According to DFT-r2SCAN, palladium selenide (Pd3Se2) (R32, rhombohedral) (P = 7.5 GPa) (remark: without LO-TO splitting) has a maximum zone-center phonon frequency (no LO-TO splitting) of 244 cm^-1.

At the DFT-r2SCAN level, La4O4TeS (Cmmm, orthorhombic) ((100) plane strained biaxially by -0.8%) (remark: without LO-TO splitting) shows a maximum zone-center phonon frequency (no LO-TO splitting) of 544 cm^-1.